Simulation summary

ωB97M-V//r2SCAN+rVV10 predicts that the reaction HfBr3* + F* + SiBr4(g) → HfBr4* + SiFBr3(g) at a top Hf atom (originally bonded to 6 F) on HfF$_{4}$ (100) (A = 1.52 nm² per surface cell) (remark: not checked against measurements; a state may be metastable) has a reaction energy for uptake of the ligand of 0.64 eV.

LC-ωPBE-D3(BJ)/SMD//B3LYP-D4 predicts that the H$_{2}$O$_{2}$ + SiF(OH)(SiH$_{3}$)$_{2}$ reaction yielding H$_{2}$O + SiF(OH)(SiH$_{3}$)(OSiH$_{3}$) in water (1 M undissociated species in pure water, implicit solvent only) (remark: checked against only a few measurements) has a free-energy change ΔG from reactants to products at 25 °C of -535.6 kJ/mol.

DFT-r2SCAN predicts that an O atom (bonded to 2 In and 1 Ga; 3.45 Å from the defect) at an O vacancy holding two H (charge +2; as one H on metal and a hydroxyl; the missing O was bonded to 3 In; nearest metals In at 1.9 Å, In at 2.1 Å, In at 2.3 Å, In at 3.1 Å and Ga at 3.3 Å) in amorphous 2:1:1 indium-gallium-zinc oxide (remark: such values missed their lab check; a learned potential made the glass) has an oxygen-17 quadrupolar coupling C_Q of 3.21 MHz and a quadrupolar asymmetry parameter η$_{Q}$ of 0.73.

ωB97M-V without VV10//ωB97X-D3(BJ) predicts that gaseous AsHEt (name: ethylhydridoarsenic) (remark: not checked against measurements) has an orientationally averaged static electronic polarizability of 8.91 Å³.

DFT-r2SCAN predicts that a Zn atom (bonded to 4 O; 3.95 Å from the defect) at interstitial H (charge -1; as H on metal; nearest metals In at 1.9 Å, In at 1.9 Å, Zn at 3.5 Å, Zn at 3.5 Å and In at 3.6 Å) in amorphous 4:2:3 indium-gallium-zinc oxide (remark: such values missed their lab check; a learned potential made the glass; usually not the lowest form at this charge; includes a lasting rearrangement of the glass) has a ⁶⁷Zn quadrupolar coupling constant C_Q of -24.3 MHz and a quadrupolar asymmetry parameter η$_{Q}$ of 0.62.

HSE06-D3(BJ)//r2SCAN+rVV10 gives the reaction Sc* + 3 F* + HI(g) → Sc vacancy + ScF2I(g) + HF(g) at a top Sc atom (originally bonded to 5 F) on fivefold-coordinated site on ScF$_{3}$(100) (A = 1.62 nm² per surface cell) (remark: r2SCAN+rVV10 missed its lab check on which materials etch; the vacancy's form may be peculiar to r2SCAN+rVV10) an overall reaction energy per atom removed of 5.92 eV.

r2SCAN+rVV10 gives the ligand transfer F* + TiCl4 → Cl* + TiFCl3, which hands Cl to a top Hf atom (originally bonded to 5 F and 3 O) on fluorinated ($\bar{1}$11) surface of monoclinic HfO$_{2}$ with 18.3 F atoms per nm² (A = 1.31 nm² per surface cell) (remark: not checked against measurements; the starting site has a lower form; the surface is metastable, as it has a lower form) an adsorption energy of the unreacted molecule (negative = exothermic) of -0.70 eV and a ΔE from separated reactants to adsorbed products, prior to desorption of -0.39 eV.

DFT-r2SCAN predicts that an O atom (neighbours Ga at 1.83 Å (which has 4 O), In at 2.12 Å (5 O), In at 2.15 Å (5 O); 4.0 Å from the defect) at an O vacancy holding one H (charge +1; as H on metal; the missing O was bonded to 3 In; nearest metals In at 2.0 Å, In at 2.1 Å, In at 2.3 Å, Zn at 3.1 Å and In at 3.1 Å) in non-crystalline InGaZnO$_{4}$ (remark: not checked against measurements; a learned potential made the glass; without the cell's charged background, about 0.2 eV higher per unit of positive charge; with the core hole its sign may differ) has an initial-state oxygen 1s core-electron binding energy minus its mean value in the film without defects of -0.20 eV and an initial-state ΔBE(O 1s) vs. the same atom without the defect of -0.39 eV.